Calculated properties

| Formula | Space group | System | Functional | Remark | Result |
|---|---|---|---|---|---|
| V_S near the a-HfO2/1L-MoS2 interface | - | depth 1.5 Å in the MoS2 monolayer from interface 1, 3 Mo neighbours | TASK | one site in one model; a nearby site is lower; a lower state of another sort isn't counted; a broken-symmetry spin state; the same calculation in HSE06 missed its lab check | (0/-1) charge transition level above the VBM of monolayer MoS2 1.46 eV |
| the gas-phase dissociation LaH(OEt)2 → La(OEt)2 + H | - | - | CCSD(T)//ωB97X-D3(BJ) | not checked against measurements | dissociation energy at 0 K 2.76 eV |
| otherwise clean Ge(001)-2×1 | - | reaction F* + H* → HF(g) (recombinative desorption) at the two atoms of one dimer (Ge-F and Sn-H), 2.56 nm² cell | RPBE//r2SCAN+rVV10 | not checked against measurements | energy change of reaction, final state = separated products 0.66 eV; pre-desorption reaction energy (to adsorbed products) 0.67 eV; desorption energy of the gas-phase product -0.01 eV |
| PtAl2 (platinum dialuminide) | Fm-3m, no. 225 | unsupported nanowire of diameter 1.05 nm with its axis along [110], made, longitudinal transport at 300 K, one 21-atom Al14Pt7 unit per period | RPBE on rescaled r2SCAN geometries | not checked against measurements; partly reconstructed from the ideal cut | ballistic quantum conductance at ΔE_F = -0.2 eV 6.09 G₀; ballistic quantum conductance at ΔE_F = -0.1 eV 6.07 G₀; ballistic quantum conductance at ΔE_F = +0.1 eV 6.54 G₀; ballistic quantum conductance at ΔE_F = +0.2 eV 5.05 G₀ |